Simulation summary

Formula & Space group & System & measured & Functional & Remark & Mean electron effective mass [electron masses] \\
\hline
Ga6AlInP8 & Pm & +1.6% uniaxial strain along [010], other dimensions held & - & PBE+D3(BJ) & - & 0.11 \\
BiSbAs2O10 & P-1 & - & - & LAK & - & 0.63 \\
ordered GaSe0.5S0.5 & - & sheet & - & r²SCAN & doubtful & 0.46 \\
PbMgS2 & P3m1 & - & - & PBE+U & - & 0.50 \\
TiSi2GeO8 & P-1 & - & - & LDA & doubtful & 1.94 \\
ordered CuIn0.5Ga0.5O2 & P2/m & -2% uniaxial strain along [100] & - & r²SCAN & - & 0.49 \\
In4Al3P3As4 & R3m & +1% biaxial strain in the (0001) plane & - & GGA-PBEsol & - & 0.05 \\
Y3Sc3GaN7 & R3m & - & - & GGA-PBE & doubtful: the gap is so narrow that the bands may be inverted & 0.28 \\
ordered GeS0.25Se0.5Te0.25 & Cm & - & - & r²SCAN & - & 0.25 \\
Sr3WO6 (tristrontium tungstate) & R-3 & - & - & GGA-PBEsol & - & 1.28 \\
TiO2 & Pca21 & on the lattice of HfO2 & unstrained TiO2 (anatase, I41/amd): electron mass 1 m_e (single crystal) & GGA-PBEsol & - & 4.52 \\
NaAgCl2 & P-3m1 & -1.5% biaxial strain in the (0001) plane & - & LDA & - & 0.37 \\